Computed values

Br$_{3}$Cs$_{2}$ISn [I4mm, no. 107] by HSE → calculated direct gap E$_{g}$^dir 1.53 eV, calculated electronic band gap E$_{g}$ with SOC included 1.34 eV, calculated minimum vertical band gap in the presence of SOC 1.34 eV
EuOSeZn [P6$_{3}$mc, no. 186] by HSE → calculated direct gap E$_{g}$^dir 1.28 eV
HO$_{6}$SrTeV [P2$_{1}$/c, no. 14] by HSE → calculated direct gap E$_{g}$^dir 4.70 eV, calculated electronic band gap E$_{g}$ with SOC included 4.65 eV, calculated minimum vertical band gap in the presence of SOC 4.67 eV
Co$_{2}$F$_{6}$Fe [C2/m, no. 12] by HSE → calculated direct gap E$_{g}$^dir 3.62 eV
BrF$_{2}$ISr$_{2}$ [P4mm, no. 99] by HSE → calculated direct gap E$_{g}$^dir 5.74 eV, calculated electronic band gap E$_{g}$ with SOC included 5.40 eV, calculated minimum vertical band gap in the presence of SOC 5.40 eV
Ga$_{2}$MnO$_{8}$Po [Cmmm, no. 65] by HSE → calculated direct gap E$_{g}$^dir 1.33 eV, calculated electronic band gap E$_{g}$ with SOC included 1.36 eV
Bi$_{2}$ILaO$_{4}$ [P4/mmm, no. 123] by HSE → calculated direct gap E$_{g}$^dir 2.43 eV, calculated electronic band gap E$_{g}$ with SOC included 1.58 eV, calculated minimum vertical band gap in the presence of SOC 1.76 eV
Cl$_{8}$CsH$_{2}$W [P$\bar{1}$, no. 2] by HSE → calculated direct gap E$_{g}$^dir 1.47 eV